solution-phase reaction S(O)2(OH)(OOH) + SiH2(OH)(PH2) → H2SO4 + SiH2(OH)(OPH2) (solvent: water), in pure water, 1 M undissociated molecules, continuum solvation only
functional: LC-ωPBE-D3(BJ)/SMD//B3LYP-D4
remark: checked against only a few measurements
free energy of reaction ΔGr (T = 25 °C): -415.5 kJ mol⁻¹

solution-phase reaction H2O2 + SiF2(OH)2 → H2O + SiF2(OH)(OOH) (solvent: water), in pure water, 1 M undissociated molecules, continuum solvation only
functional: LC-ωPBE-D3(BJ)/SMD//B3LYP-D4
remark: checked against only a few measurements
free energy of reaction ΔGr (T = 25 °C): 38.4 kJ mol⁻¹

solution-phase reaction HF + Sn(OH)3(OSnF3) → SnF4 + Sn(OH)4 (solvent: water), in pure water, 1 M undissociated molecules, continuum solvation only
functional: r2SCAN-D4/SMD//B3LYP-D4
remark: checked against only a few measurements; the continuum hydrates HF too weakly
free energy of reaction ΔGr (T = 25 °C): -11.1 kJ mol⁻¹

the aqueous reaction H3PO4 + Ge(GeH3)3(OGeH3) → P(O)(OH)2(OGe(GeH3)3) + GeH3(OH), undissociated molecules at 1 mol/L in pure water, no explicit solvent
functional: r2SCAN-D4/SMD//B3LYP-D4
remark: checked against only a few measurements
free energy of reaction ΔGr (T = 25 °C): -16.7 kJ mol⁻¹

solution-phase reaction NH2OH + GeH3(GeH3) → GeH2(GeH3)(ONH2) + H2 (solvent: water), in pure water, 1 M undissociated molecules, continuum solvation only
functional: PBE0-D3(BJ)/SMD//B3LYP-D4
remark: checked against only a few measurements
free energy of reaction ΔGr (T = 25 °C): 17.2 kJ mol⁻¹

aqueous transformation of the reactants HF and Ga(OH)2(OGaCl2(H2O))(H2O) into the products GaFCl2(H2O) and Ga(OH)3(H2O), in pure water, 1 M undissociated molecules, continuum solvation only
functional: ωB97M-V/SMD//B3LYP-D4
remark: checked against only a few measurements; the continuum hydrates HF too weakly
free energy of reaction ΔGr (T = 25 °C): 4.3 kJ mol⁻¹
change in electronic energy on reaction: 20.6 kJ mol⁻¹

the aqueous reaction SiHF2(SiH3) + HOCl → HCl + SiF2(OH)(SiH3), undissociated molecules at 1 mol/L in pure water, no explicit solvent
functional: DLPNO-CCSD(T)/CBS//B3LYP-D4 plus ωB97M-V/SMD solvation
remark: checked against only a few measurements
free energy of reaction ΔGr (T = 25 °C): -376.1 kJ mol⁻¹

aqueous transformation of the reactants HCl and Al(OH)2(OAlCl2(H2O))(H2O) into the products AlCl3(H2O) and Al(OH)3(H2O), in pure water, 1 M undissociated molecules, continuum solvation only
functional: LC-ωPBE-D3(BJ)/SMD//B3LYP-D4
remark: checked against only a few measurements
free energy of reaction ΔGr (T = 25 °C): 14.1 kJ mol⁻¹